Compound; Case; Functional; Remark; Result
formation of IrF₅* and F* from IrF₆* on the Al/Ir-terminated IrAl(110) slab at an initial coverage of 15.6 Ir* per nm²; lateral cell area: 1.02 nm²; rev-vdW-DF2; DFT didn't follow the whole path; "transition-state Ir–F bond length for the bond being broken 2.46 Å; magnitude of the imaginary vibrational wavenumber at the saddle point, slab kept rigid 82 cm-1; net QTAIM charge on the adsorbate in the transition state -1.38 e; ZPE correction to Ea,fwd -0.01 eV"
the reaction IrF* + H* → Ir* + HF* on Ir(100); -; rev-vdW-DF2; "the saddle is only one stage's, and another may be higher; DFT didn't follow the whole path"; "transition-state Ir–F bond length for the bond being broken 2.12 Å; length of the forming F-H bond in the transition state 1.25 Å; magnitude of the imaginary vibrational wavenumber at the saddle point, slab kept rigid 995 cm-1; net QTAIM charge on the adsorbate in the transition state -0.02 e; ZPE correction to Ea,fwd -0.06 eV"